{"formula": "Ni₈As₂P", "sg": "C2/m", "case": "-1.6% isotropic strain within the (001) plane", "xc": "HSE06 hybrid DFT", "computed Eg [eV]": 0.0}
{"formula": "yttrium chromium carbide YCr₄C₄", "sg": "I4/m", "xc": "r2SCAN meta-GGA", "computed Eg [eV]": 0.0}
{"formula": "intermetallic Rh₂CoNiAl₄", "sg": "P4mm", "xc": "HSE06 hybrid DFT", "computed Eg [eV]": 0.0}
{"formula": "B₄NPAs₂", "sg": "P-4m2", "xc": "N12-SX", "computed Eg [eV]": 1.3}